compound; system; theory; remark; result
a 2-atom Ag cluster on bare monoclinic HfO2(-111); lowest form found, unreacted with the surface; HSE06+D3(BJ)//r2SCAN+rVV10; the same calculation in r2SCAN+rVV10 missed its lab check; "binding energy per atom against isolated adatoms (positive if bound) 0.86 eV; energy to detach one atom as an isolated adatom 1.73 eV; binding energy per atom against free atoms (positive if bound) 1.68 eV"
monolayer WSe2 with an adsorbed Al_5 cluster; most stable structure located, not reacted with the substrate; rev-vdW-DF2; the same calculation in r2SCAN+rVV10 missed its lab check; "binding energy per atom against isolated adatoms (positive if bound) 0.91 eV; energy to detach one atom as an isolated adatom 1.12 eV; energy per atom relative to the bulk metal 1.37 eV; binding energy per atom against free atoms (positive if bound) 1.98 eV; energy to split into adsorbed clusters of 3 and 2 atoms 2.29 eV"
2-atom Cu nucleus on F-covered α-Al2O3(0001) with an areal density of 15.3 bridging F atoms per nm²; most stable structure located, not reacted with the substrate; HSE06+D3(BJ)//r2SCAN+rVV10; the same calculation in r2SCAN+rVV10 missed its lab check; "binding energy per atom against isolated adatoms (positive if bound) 0.90 eV; energy to detach one atom as an isolated adatom 1.80 eV; binding energy per atom against free atoms (positive if bound) 1.13 eV"
a 6-atom Ag cluster on monolayer h-BN; lowest form found, unreacted with the surface; rev-vdW-DF2; the same calculation in r2SCAN+rVV10 missed its lab check; "binding energy per atom against isolated adatoms (positive if bound) 1.40 eV; energy per atom relative to the bulk metal 1.18 eV; binding energy per atom against free atoms (positive if bound) 1.59 eV; energy to split into adsorbed clusters of 4 and 2 atoms 1.92 eV; energy to split into adsorbed clusters of 3 and 3 atoms 3.00 eV"